Simulation summary

[DFT (r2SCAN)] In vacancy decorated with 3 H atoms near the amorphous HfO2/amorphous In3GaZn2O8 interface, 3.2 Å into the amorphous In3GaZn2O8 from interface 1 (remark: one site in one model; includes a wider rearrangement of the stack; not checked against measurements): H binding energy, positive when bound, referenced to 3 separate H_i 6.3 Å into a-In3GaZn2O8, E_F at the VBM of a-In3GaZn2O8 = 0.81 eV